Calculated properties

ZnGeP2 (space group P-4m2, #115) by r²SCAN → ρ 4.17 g/cc, formation energy with respect to competing phases 27 meV atom⁻¹, energy of cohesion 3.29 eV/atom; vs measured: ZnGeP2 (I-42d): density 4.12 g/cm³ (single crystal)
CaCo2Si2 (space group P4/nmm) by r²SCAN → current spin polarization (I_maj − I_min)/(I_maj + I_min) 0.00 %, ħω_p (minimum over directions) 2.33 eV, ω_p (maximum over directions) 4.33 eV, resistivity–mean free path product 14.0 10⁻¹⁶ Ω m², best-axis ρλ product 10.8 10⁻¹⁶ Ω m², resistivity scaling figure of merit ρ_0 × λ (worst axis) 35.5 10⁻¹⁶ Ω m²
K3Na2Ag3Sn4O12 (space group C2/m, #12) by r²SCAN → compression modulus 96 GPa
Zn7In5N8 (zinc indium nitride) (space group P3m1, #156) by r2SCANh → calculated direct gap E_g^dir 0.34 eV, ρ 6.08 g/cc, formation energy with respect to competing phases 55 meV atom⁻¹
intermetallic LiNiBi (space group P63/mmc, #194) by r2SCAN+rVV10 → calculated band-gap energy 0.0 eV
Cu2Hg3BeAl2Te8 (space group P-4, #81), interstitial H atom by the study of a defect (r2SCAN+rVV10, against HSE06's band edges) → E_f(defect) at E_F = (E_V + E_C)/2 for the most favorable chemical potentials 1.67 eV
intermetallic BaLa2PdPt2 (space group Pnma, #62) by r2SCAN+rVV10 → total magnetic moment per atom 0.0 μB per atom
In18WN20 (space group Pmn21) by r²SCAN → G 52 GPa, Young's modulus of elasticity 137 GPa
Ti6Nb2C7 (titanium niobium carbide) (space group P4332, #212) by r²SCAN → V/N 11 Å³/atom
HgCd3In8Se16 (space group P-42m) by r2SCAN+rVV10 → V/N 29 Å³/atom
TlAsO4 (space group Cmcm, #63) by r2SCAN+rVV10 → G 30 GPa, Young's modulus of elasticity 76 GPa
Hf2ZrTi2Os5Ir5Al5 (space group I-4m2, #119) by HSE06 → calculated direct gap E_g^dir 1.07 eV, calculated E_g (with SOC) 0.90 eV
Sc3Zr6Ga2Ge6Te (space group Pnma, #62) by r2SCAN+rVV10 → compression modulus 110 GPa
CsPd3Rh3Te12 (cesium palladium rhodium telluride) (space group P-31m, #162) by r2SCAN+rVV10 → ρ 7.50 g/cc, formation energy with respect to competing phases 39 meV atom⁻¹, energy of cohesion 3.70 eV/atom, D(E_F) 0.35 per eV per atom
Mg6Ge9N16 (space group P1) by r²SCAN → total magnetic moment per atom 0.0 μB per atom
Si9O4N7 (space group P21, #4) by HSE06 → calculated band-gap energy 2.2 eV
Cd2RuCl6 (cadmium ruthenium chloride) (space group C2/m, #12), (001) facet by r2SCAN+rVV10 → surface energy 0.1 J/m2
Pt12Si5P (space group P4/mmm, #123) by r²SCAN → ρ 14.98 g/cc, formation energy with respect to competing phases 34 meV atom⁻¹, energy of cohesion 5.94 eV/atom, D(E_F) 0.27 per eV per atom
RbGa3F8 (rubidium gallium fluoride) (space group P4/nmm, #129) by G0W0 from r2SCAN, before the exciton → calculated G0W0 band gap without excitonic effects 6.77 eV
RbNaLiCuTe2 (space group P3m1) by HSE06+D3 → heat of formation -0.9 eV/atom
TaSi3 (tantalum silicide) (space group C222, #21) by r²SCAN → V/N 14 Å³/atom
LaFeO3 perovskite (space group Pnma, #62), ion: Cu, by: interstitial, directions: 1 by r2SCAN+U (on a learned potential's structures, which DFT didn't relax again where its forces were small, with any size correction from that potential's own relaxations) → copper interstitial migration energy along the most favorable pathway 0.52 eV
Ca2Rh3Si (calcium rhodium silicide) (space group R-3m, #166), (20-25) facet by r²SCAN → surface energy 1.4 J/m2
SrCaBN2Cl (space group P21/m, #11) by r²SCAN → V/N 19 Å³/atom
Ni4Ga3Ge4 (nickel gallium germanide) (space group R3m, #160) by r²SCAN → ρ 7.68 g/cc, energy of cohesion 4.12 eV/atom, D(E_F) 0.301 per eV per atom
Hg2Hf2Zr2N3 (mercury hafnium zirconium nitride) (space group P-3m1, #164) by r²SCAN → heat of formation -1.4 eV/atom
ThFe2SiC (space group Cmcm) by r²SCAN → total magnetic moment per atom 0.0 μB per atom
RbScO2 (rubidium scandium oxide) (space group Pna21, #33) by r²SCAN → total magnetic moment per atom 0.0 μB per atom
Rb2PtSe2 (space group Immm) by HSE06 → calculated direct gap E_g^dir 2.69 eV, calculated E_g (with SOC) 2.06 eV
NdSI(010) slab (space group Pca21, #29) by r2SCAN+rVV10 → surface energy 0.4 J/m2
intermetallic Mn2FeGa2Al (space group P4/nmm, #129) by r²SCAN (remark: the magnetic order is undecided) → total magnetic moment per atom 0.0 μB per atom
ScCrO4Cl (space group C2/m, #12) by r²SCAN → heat of formation -2.4 eV/atom